TiMo2As2S2 (space group P63/mmc) by DFT (r2SCAN) -> ρ 6.08 g cm⁻³, decomposition energy ΔEd (compound minus competing phases) 109 meV atom⁻¹, E_coh per atom 4.69 eV atom⁻¹, electronic density of states at the Fermi level N(EF) 0.20 per eV per atom
rhombohedral AuScSe2 (space group R-3m, no. 166), (01-12) face by r²SCAN+rVV10 -> IP 5.64 eV
behierite (BO4Ta), N on the O site (N_O) by r²SCAN, against HSE06's band edges -> donor transition level below the conduction band minimum 4.01 eV, acceptor ionization energy 2.21 eV, energy depth of the deepest N-related level 2.21 eV
tetragonal AlNaS2 (space group I-42d, no. 122) by DD-RSH-CAM -> theoretical DD-RSH-CAM minimum direct gap minus fundamental gap 0.00 eV
Li24CuZn7P4 (space group P3m1) by DFT (r2SCAN) -> net magnetic moment μ 0.00 μB/atom
hexagonal Ni2P (space group P-62m, no. 189) by DFT (r2SCAN) -> ρ 7.55 g cm⁻³, decomposition energy ΔEd (compound minus competing phases) 34 meV atom⁻¹, E_coh per atom 4.71 eV atom⁻¹, electronic density of states at the Fermi level N(EF) 0.64 per eV per atom [measured: density = 7.2 g/cm³ (pycnometry)]
trigonal Mg2P2Sr (space group P-3m1, no. 164), Rb on the Sr site (Rb_Sr) by the study of a defect (r²SCAN, against HSE06's band edges) -> formation energy of the defect with the Fermi level at mid-gap, under growth conditions that favour it 0.68 eV
chalcopyrite BeGeN2 by HSE06 with spin-orbit coupling where it matters, at 300 K -> m*_DOS,e (HSE06) 0.63 m_0
trigonal C3In2N6 (space group P321, no. 150), interstitial Ag (Ag_i) by DFT (r2SCAN) -> ΔV on adding one Ag atom 7.9 Å^3, change in total magnetization of the cell upon insertion of one Ag atom 0.00 Bohr magnetons
trigonal Mo10Nb4P7S14 (space group P321, no. 150) by DFT (r2SCAN) -> formation energy per atom -0.94 eV atom⁻¹
cubic Al2HgO4 (space group Fd-3m, no. 227), (100) face by DFT (r2SCAN) (remark: may be polar) -> E_surf 1.31 J m⁻²
hexagonal Te20Zr19 (space group P6_3/mmc, no. 194) by DFT (r2SCAN) -> average volume per atom 24.8 A^3/atom
tetragonal AcO3Ti (space group I4/mcm, no. 140) by DFT (r2SCAN) -> ρ 8.36 g cm⁻³, decomposition energy ΔEd (compound minus competing phases) -28 meV atom⁻¹, E_coh per atom 6.84 eV atom⁻¹, electronic density of states at the Fermi level N(EF) 0.31 per eV per atom
triclinic MnO14Rb3Rh2Sn4 (space group P-1, no. 2) by hybrid DFT (HSE06) -> theoretical lowest direct bandgap 3.23 eV
Hg2HfSe2 (space group P-3m1), (0001) surface by r²SCAN+rVV10 -> E_surf 0.21 J m⁻²
trigonal Na2C13(BH4) (space group P3, no. 143) by r²SCAN+rVV10 -> formation energy per atom -0.11 eV atom⁻¹